According to DFT (PBEsol), lead incorporated on the sodium sublattice (PbNa) in orthorhombic Na2CdBr4 (Cmmm, #65) (1 of 8 replaced) has a substitutional energy of 3.25 eV.

According to DFT (PBEsol), rhodium incorporated on the gallium sublattice (RhGa) in tetragonal Ga2S2Te (I41md, #109) (1 of 16 replaced) has a substitutional energy of 1.99 eV.

At the PET-MAD-S 1.6 (machine-learned potential) level, scandium incorporated on the titanium sublattice (ScTi) in tetragonal TiAgZn6 (P4/mmm, #123) (1 of 4 replaced) shows a substitutional energy of -0.41 eV.

At the DFT (PBEsol) level, molybdenum incorporated on the hafnium sublattice (MoHf) in trigonal Hf2S (dihafnium sulfide) (P-3m1, #164) (1 of 18 replaced) shows a substitutional energy of 2.05 eV.